Simulation summary

Task: estimate the PBEsol result for W on the Si site at the (114)[1-10] symmetric tilt grain boundary in C11b MoSi2 (one segregated atom for every 0.81 nm² of boundary) (remark: not checked against measurements).
Answer: segregation energy from a substitutional site in bulk MoSi2 (negative if bound) (most stable site) -2.80 eV

Q: What does r2SCAN give for sulfur on Si sites in the tetragonal MoSi2(110) / N-terminated TiN(111) coincidence interface (solute in place of Si, 1.8 Å away from the interface plane, areal density one solute per 0.71 nm², 4:9 cell matching, rotation angle 0.1°, TiN in-plane strains of 0.9% and 0.6%) (remark: not checked against measurements; an idealized interface, with no sites tried inside the TiN)?
A: The segregation energy from a substitutional site in bulk MoSi2 (negative if bound) is -0.65 eV.